DFT results

Task: estimate the HSE06 result for PbMg5S4Se2 in P3m1.
Answer: calculated VBM–CBM gap 2.12 eV